uncovered (110) face of molybdenum, surface Mo atom (bonded to 10 Mo, and to 2 C and O of the adsorbate; 0.1 Å above the adsorbate-free surface's top heavy atom) beside intact adsorbed Ru(acac)3, coverage 0.65 × 10¹⁴ cm⁻² by r²SCAN ΔSCF on r²SCAN+rVV10 geometries (remark: its lab check passed, but had no case like this; partly dissociated, with a bond stretched by over 18%; at best metastable, as a reacted form is lower) -> Mo 3d5/2 core-level binding energy relative to E_F (calibrated against one experimental peak) 227.84 eV, E_B(Mo 3d5/2) − E_B(substrate Mo 3d5/2) -0.05 eV, initial-state contribution to the Mo 3d5/2 core-level shift relative to the substrate peak 0.03 eV, final-state relaxation term in BE(Mo 3d5/2) − BE(substrate Mo 3d5/2) -0.08 eV